{"compound": "a-Ga-Zn-O (cation ratio Ga:Zn = 1:5)", "system": "Zn atom (bonded to 4 O; 2.75 Å from the defect) at interstitial H (charge +1; as a hydroxyl; nearest metals Zn at 2.3 Å, Zn at 2.5 Å, Zn at 2.5 Å, Zn at 2.6 Å and Zn at 2.7 Å)", "method": "HSE06 on r²SCAN geometries", "remark": "such values missed their lab check; a learned potential made the glass", "quadrupole coupling C_Q of ⁶⁷Zn [MHz]": 24.0}
{"compound": "a-Ga-Zn-O (cation ratio Ga:Zn = 1:2)", "system": "Zn atom (bonded to 4 O at 1.99 to 2.13 Å), pristine structure from quench run 5", "method": "LAK on r²SCAN geometries", "remark": "such values missed their lab check; a learned potential made the glass", "quadrupole coupling C_Q of ⁶⁷Zn [MHz]": 26.5}
{"compound": "a-InGaZnO4 (low density, 5.53 g/cc)", "system": "Zn atom (neighbours O at 1.87 and 1.98 Å; H at 1.59 Å; nearest metal Zn at 2.64 Å; 1.59 Å from the defect) at an O vacancy holding one H (charge -1; as H on metal; the missing O was bonded to 1 Ga and 2 Zn; nearest metals Zn at 1.2 Å, Zn at 1.8 Å, Ga at 1.9 Å, Zn at 3.3 Å and Ga at 3.8 Å)", "method": "LAK on r²SCAN geometries", "remark": "such values missed their lab check; a learned potential made the glass; it may ionize in a larger cell; metals trap two of the electrons, and in HSE06 such forms are almost never as stable as charge +1", "quadrupole coupling C_Q of ⁶⁷Zn [MHz]": 46.8, "field-gradient asymmetry η": 0.69}
{"compound": "a-In-Zn-O (cation ratio In:Zn = 1:2)", "system": "Zn atom (bonded to 5 O; 3.28 Å from the defect) at an O vacancy holding one H (charge +1; as H on metal; the missing O was bonded to 4 Zn; nearest metals Zn at 1.9 Å, Zn at 1.9 Å, Zn at 2.4 Å, Zn at 3.1 Å and Zn at 3.2 Å)", "method": "HSE06 on r²SCAN geometries", "remark": "such values missed their lab check; a learned potential made the glass", "quadrupole coupling C_Q of ⁶⁷Zn [MHz]": 13.7}
{"compound": "amorphous phase of In-Ga-Zn-O with 1:3:6 cation stoichiometry", "system": "Zn atom (bonded to 4 O; 3.76 Å from the defect) at an O vacancy holding one H (charge +1; as H on metal; the missing O was bonded to 2 Ga and 2 Zn; nearest metals Zn at 1.8 Å, Ga at 1.9 Å, Ga at 2.4 Å, Zn at 2.4 Å and Ga at 3.5 Å)", "method": "HSE06 on r²SCAN geometries", "remark": "such values missed their lab check; a learned potential made the glass", "quadrupole coupling C_Q of ⁶⁷Zn [MHz]": -27.8}
{"compound": "amorphous phase of In-Ga-Zn-O with 2:1:2 cation stoichiometry", "system": "Zn atom (bonded to 4 O; 3.68 Å from the defect) at an O vacancy holding one H (charge +1; as H on metal; the missing O was bonded to 3 In and 1 Zn; nearest metals In at 1.8 Å, Zn at 2.0 Å, In at 2.2 Å, Ga at 3.5 Å and Zn at 3.7 Å)", "method": "LAK on r²SCAN geometries", "remark": "such values missed their lab check; a learned potential made the glass; includes a lasting rearrangement of the glass", "quadrupole coupling C_Q of ⁶⁷Zn [MHz]": -15.7}
{"compound": "amorphous In-Zn oxide (In:Zn = 1:3)", "system": "Zn atom (bonded to 4 O; 2.67 Å from the defect) at interstitial H (charge -1; as a hydroxyl; nearest metals Zn at 2.5 Å, Zn at 2.6 Å, Zn at 2.7 Å, Zn at 2.7 Å and In at 2.9 Å)", "method": "LAK on r²SCAN geometries", "remark": "such values missed their lab check; a learned potential made the glass; it may ionize in a larger cell; metals trap two of the electrons, and in HSE06 such forms are almost never as stable as charge +1; includes a lasting rearrangement of the glass", "quadrupole coupling C_Q of ⁶⁷Zn [MHz]": 11.2}
{"compound": "a-In-Zn-O (cation ratio In:Zn = 1:5)", "system": "Zn atom (with a share of the trapped electrons; neighbours O at 1.93, 1.98 and 2.07 Å; nearest metal Zn at 2.43 Å; 1.5 Å from the defect) at an O vacancy (charge 0; the missing O was bonded to 1 In and 3 Zn; nearest metals Zn at 1.3 Å, Zn at 1.5 Å, Zn at 2.1 Å, In at 2.6 Å and In at 3.4 Å)", "method": "r2SCAN", "remark": "such values missed their lab check; a learned potential made the glass; includes a lasting rearrangement of the glass", "quadrupole coupling C_Q of ⁶⁷Zn [MHz]": -13.1, "field-gradient asymmetry η": 0.89}
{"compound": "amorphous Ga-Zn oxide (Ga:Zn = 5:1)", "system": "Zn atom (bonded to 3 O; to 4 O without the defect; 2.64 Å from the defect) at an O vacancy holding one H (charge +1; as H on metal; the missing O was bonded to 2 Ga and 1 Zn; nearest metals Ga at 2.0 Å, Ga at 2.0 Å, Zn at 2.6 Å, Ga at 3.1 Å and Ga at 3.3 Å)", "method": "HSE06 on r²SCAN geometries", "remark": "such values missed their lab check; a learned potential made the glass", "quadrupole coupling C_Q of ⁶⁷Zn [MHz]": 43.5}
{"compound": "amorphous Ga-Zn oxide (Ga:Zn = 2:1)", "system": "Zn atom (bonded to 5 O; 2.97 Å from the defect) at an O vacancy holding one H (charge -1; as H on metal; the missing O was bonded to 2 Ga and 1 Zn; nearest metals Ga at 1.7 Å, Zn at 2.0 Å, Ga at 2.5 Å, Zn at 3.0 Å and Ga at 3.1 Å)", "method": "r2SCAN", "remark": "such values missed their lab check; a learned potential made the glass; metals trap two of the electrons", "quadrupole coupling C_Q of ⁶⁷Zn [MHz]": -15.2, "field-gradient asymmetry η": 0.64}
{"compound": "a-In-Zn-O (cation ratio In:Zn = 5:1)", "system": "Zn atom (bonded to 3 O; to 4 O without the defect; 3.85 Å from the defect) at an O vacancy (charge +2; the missing O was bonded to 2 In and 2 Zn; nearest metals Zn at 2.3 Å, In at 2.4 Å, In at 2.4 Å, Zn at 2.7 Å and In at 3.8 Å)", "method": "LAK on r²SCAN geometries", "remark": "such values missed their lab check; a learned potential made the glass", "quadrupole coupling C_Q of ⁶⁷Zn [MHz]": 57.2}
{"compound": "a-In-Zn-O (cation ratio In:Zn = 2:1)", "system": "Zn atom (bonded to 4 O and 1 H; to 4 O without the defect; 1.74 Å from the defect) at an O vacancy holding one H (charge -1; as H on metal; the missing O was bonded to 2 In and 1 Zn; nearest metals In at 1.4 Å, In at 2.0 Å, Zn at 3.1 Å, Zn at 3.2 Å and In at 3.7 Å)", "method": "LAK on r²SCAN geometries", "remark": "such values missed their lab check; a learned potential made the glass; metals trap two of the electrons, and in HSE06 such forms are almost never as stable as charge +1; includes a lasting rearrangement of the glass; the sign means little, as η is near 1", "quadrupole coupling C_Q of ⁶⁷Zn [MHz]": 14.6}